Computed values

- CClF3 (Cmc21): MACE-MPA-0+D3(BJ) (machine-learned potential) (remark: doubtful: it relaxed to a cell whose proportions differ from the given one's by over 8%) atomic volume 16.7 Å³ per atom